Simulation summary

According to ωB97X-D3(BJ), the gas-phase ligand exchange RuH2(O)F2 + AlH3 → RuH3(O)F + AlH2F has a Al-H distance (reacting bond in the second reactant) of 1.59 Å, a Al-H Mayer bond order (reacting bond in the second reactant) of 0.95 and a Hirshfeld charge on the Al in the second reactant of 0.49 e.